First-principles data

Q: What does GGA-PBEsol give for ordered MnP<sub>0.5</sub>As<sub>0.5</sub> (Pmc2<sub>1</sub>, orthorhombic)?
A: The density of states within about 0.2 eV of the Fermi level is 0.518 states/eV per atom, the spin polarisation near the Fermi level is -53.73 % and the largest spin moment on one atom is 1.573 μB.

Q: What does GGA-PBE give for ordered Cs<sub>0.5</sub>Rb<sub>0.5</sub> (P4/mmm, tetragonal) (remark: doubtful)?
A: The mean Fermi velocity is 4.547 10⁵ m/s.

Q: What does DFT-LDA give for LiBiCl<sub>4</sub> (C2/m, monoclinic)?
A: The calculated smallest direct gap is 2.628 eV.

Q: What does GGA-PBEsol give for a (100)-oriented surface of Al<sub>3</sub>PSb<sub>2</sub> (Imm2, orthorhombic) (10.5 Å film)?
A: The mean distance to the nearest neighbour is 2.454 Å, the distance between the film's outermost nuclei is 9.080 Å and the shortest distance between two atoms is 2.320 Å.

Q: What does GGA-PBE give for the (110) surface of MnCo2Pd (P4mm) (5.8 Å film)?
A: The mean distance to the nearest neighbour is 2.460 Å, the distance between the film's outermost nuclei is 4.181 Å and the shortest distance between two atoms is 2.297 Å.

Q: What does r2SCAN+D3(BJ) give for MgZn<sub>7</sub>S<sub>6</sub>Se<sub>2</sub> (P3m1, trigonal)?
A: The calculated widest gap near the Fermi level is 2.161 eV and the calculated gap between filled and empty levels is 2.161 eV.

Q: What does PBE+D3(BJ) give for As<sub>Se</sub> (next to 3 Ta) in TaMoSe<sub>4</sub> (P-6m2, hexagonal) (1 in 16)?
A: The substitution energy is 1.7 eV.

Task: estimate the GGA-PBEsol result for O<sub>N</sub> in calcium pernitride (CaN<sub>2</sub>) (I4/mmm, tetragonal) (1 in 16).
Answer: substitution energy -1.4 eV

Task: estimate the r²SCAN result for Ta<sub>2</sub>NbN<sub>3</sub> (P3, trigonal).
Answer: density of states within about 0.4 eV of the Fermi level 0.097 states/eV per atom

Q: What does DFT-LDA give for a neutral O interstitial in Sn3GeTe4 (R3m) (32-atom cell)?
A: The calculated gap between filled and empty levels is 0.000 eV.

Task: estimate the PW91 result for ordered Mg<sub>0.5</sub>Zn<sub>0.5</sub>O (P4/mmm, tetragonal).
Answer: bulk modulus 162 GPa

Task: estimate the GGA-PBEsol result for the (100) surface of FeNiB2 (Pmn21) (4.6 Å film) (remark: doubtful).
Answer: surface energy 3.4 J/m2

Task: estimate the MS2 result for the (10-10) surface of KAlMo2O8 (P-3m1) (9.7 Å film).
Answer: ionization potential 6.6 eV

Task: estimate the HSEsol result for a (001)-oriented surface of TiGe<sub>2</sub>O<sub>6</sub> (C2, monoclinic) (5.8 Å film).
Answer: ionization potential 8.4 eV

Q: What does GGA-PBEsol give for LiCa<sub>2</sub>Mg<sub>2</sub>B<sub>3</sub>N<sub>6</sub> (Fmmm, orthorhombic)?
A: The formation energy is -1.0 eV/atom.

Task: estimate the GGA-PBEsol result for a (11-20)-oriented surface of SnGeSeTe (R3m, rhombohedral) (6.3 Å film).
Answer: surface energy 0.4 J/m2

Q: What does rev-vdW-DF2 give for a two-dimensional (2D) nanosheet of MnFeTe<sub>2</sub> (P-4m2, tetragonal) (2 layers)?
A: The magnetic moment is 0.9 μB/atom.

Task: estimate the GGA-PBE result for Ge<sub>Sb</sub> in SbNbS<sub>4</sub> (P-6m2, hexagonal) (25% Ge).
Answer: density of states within about 0.4 eV of the Fermi level 0.577 states/eV per atom

Task: estimate the PET-OMAD-S (machine-learned potential) result for a (11-20)-oriented surface of Ga<sub>4</sub>C<sub>3</sub> (R-3m, rhombohedral) (8.4 Å film).
Answer: surface energy 1.5 J/m2

Task: estimate the GLLB-SC result for a two-dimensional (2D) nanosheet of HgSbSe<sub>3</sub>.
Answer: electron effective mass 0.18 m_e

Task: estimate the GGA-PBE result for a (110)-oriented surface of TaNi<sub>2</sub> (I4/mmm, tetragonal) (4.5 Å film).
Answer: density of states within about 0.2 eV of the Fermi level 0.693 states/eV per atom

Task: estimate the DFT-LDA result for MoCoAl10 (R-3).
Answer: density of states within about 0.4 eV of the Fermi level 0.491 states/eV per atom

Task: estimate the PET-OMat-S (machine-learned potential) result for lithium gallium ditelluride (LiGaTe<sub>2</sub>) (R3m, rhombohedral).
Answer: lowest optical phonon at the zone centre (negative if imaginary) 32.83 cm⁻¹

Task: estimate the GGA-PBE result for a (10-10)-oriented surface of tantalum mononitride (TaN) (P-62m, hexagonal) (7.5 Å film) (remark: doubtful: it includes the strain energy of another functional's geometry).
Answer: surface energy 2.8 J/m2